Computed values

crystal  space group  case  method  remark  quadrupole coupling constant of ⁶⁷Zn [MHz]
zinc-blende SiGe  F-43m  Zn on Si's site, an ordered alloy, charge 0, spin 1, about C3v symmetry, nucleus: Zn with 4 Ge at 2.37 to 2.46 Å, part of the defect, 2.46 Å from the atom with the most spin  PBEsol on HSE06 geometries  probably depends on the cell's size; rough, as it's sensitive to the k-mesh  -15.1